Simulation summary

- Hf2Ni3AgAl2 in P3m1: r2SCAN meta-GGA imaginary part of the interband dielectric function at 3 eV 16, imaginary part of the interband dielectric function at 5 eV 9.7
- MgIrPdSn in No. 216: r2SCAN meta-GGA imaginary part of the interband dielectric function at 3 eV 9.1, imaginary part of the interband dielectric function at 5 eV 6.3